* Cu at the Σ3 (111)[1-10] symmetric tilt grain boundary in bcc W, interstitial, 2.87 solute atoms per nm²: DFT (r2SCAN) shortest copper-tungsten distance 2.33 Å, Q_Bader of solute Cu -0.58 e, segregation-induced normal expansion of the grain boundary, relative to the undecorated boundary 0.31 Å